{"formula": "La3Fe2Sn7", "sg": "P2/m", "case": "Ca incorporated on the La sublattice (CaLa) (next to 4 Fe and 10 Sn), 1 in 6", "xc": "r²SCAN", "remark": "doubtful: it includes the strain energy of another functional's geometry", "substitution energy E_sub [eV]": 0.80}
{"formula": "HfRhAs", "sg": "Pnma", "case": "Ga incorporated on the As sublattice (GaAs), 1 in 8", "xc": "r²SCAN", "substitution energy E_sub [eV]": 0.70}
{"formula": "LuF3", "sg": "Pm-3m", "case": "O incorporated on the F sublattice (OF), 1 in 24", "xc": "optB88-vdW", "remark": "doubtful: it includes the strain energy of another functional's geometry", "substitution energy E_sub [eV]": 4.05}
{"formula": "Zn2GaNO2", "sg": "Cmc2_1", "case": "Cd incorporated on the Ga sublattice (CdGa), 1 in 6", "xc": "LDA", "remark": "doubtful: it includes the strain energy of another functional's geometry", "substitution energy E_sub [eV]": 4.10}
{"formula": "SrCaAuN", "sg": "P2_1/m", "case": "Pb incorporated on the Ca sublattice (PbCa), 1 in 8", "xc": "WC", "remark": "doubtful: it includes the strain energy of another functional's geometry", "substitution energy E_sub [eV]": 1.90}
{"formula": "TaIr3Al2", "sg": "P4/mmm", "case": "In incorporated on the Al sublattice (InAl), 1 in 8", "xc": "LDA", "remark": "doubtful: it includes the strain energy of another functional's geometry", "substitution energy E_sub [eV]": 2.66}
{"formula": "InAlN2", "sg": "Pmm2", "case": "Cd substituting for In (site 1 of 2), 1 in 12", "xc": "AM05", "remark": "doubtful: it includes the strain energy of another functional's geometry", "substitution energy E_sub [eV]": 2.12}
{"formula": "In7As4Sb3", "sg": "R3", "case": "Si substituting for As (site 2 of 2), 1 in 8", "xc": "GGA-PBEsol", "substitution energy E_sub [eV]": 1.32}